DFT results

FrAlS2 (C2/c) | PET-MAD-S 1.6+D3(BJ) (machine-learned potential) | lowest zone-centre optic mode frequency (negative when imaginary): 29.97 cm^-1
HfV4W (F-43m) | DFT-PBEsol | lowest zone-centre optic mode frequency (negative when imaginary): 145.4 cm^-1
Zr3MoCN3 (Amm2) | DFT-PBEsol | lowest zone-centre optic mode frequency (negative when imaginary): 101.8 cm^-1
LaAs2O4Br (P4/mmm) | DFT (LDA) | lowest zone-centre optic mode frequency (negative when imaginary): -220.1 cm^-1
MgCdZnS3 (P1) | DFT-PBEsol | lowest zone-centre optic mode frequency (negative when imaginary): 52.71 cm^-1 | relative permittivity ε_r (electronic contribution, averaged over directions): 5.406 | long-wavelength refractive index n_∞ averaged over polarisation directions: 2.325
TaNb2Ga (P4/mmm) | PET-OMAD-S (machine-learned potential) | lowest zone-centre optic mode frequency (negative when imaginary): 146.4 cm^-1
Ba6Sr2MgCa3 (Imm2), +0.75% uniaxial strain along [100] | DFT-PBEsol | lowest zone-centre optic mode frequency (negative when imaginary): 23.36 cm^-1
Zn7P (Fm-3m) | PET-MAD-S 1.6 (machine-learned potential) | lowest zone-centre optic mode frequency (negative when imaginary): -53.77 cm^-1
Zn7STe6 (R-3m) | SevenNet-0 (machine-learned potential) | lowest zone-centre optic mode frequency (negative when imaginary): -146.0 cm^-1
PdSi2P3 (Imm2) | MACE-MPA-0 (machine-learned potential) | lowest zone-centre optic mode frequency (negative when imaginary): 78.40 cm^-1
ordered In0.5Al0.5P0.25As0.75 (R3m), +2.25% shear strain between [1-100] and [11-20] | GFN1-xTB (tight binding) | lowest zone-centre optic mode frequency (negative when imaginary): 14.52 cm^-1
Lu2B (R-3m), on the lattice of Gd2B | DFT-PBEsol | lowest zone-centre optic mode frequency (negative when imaginary): 89.41 cm^-1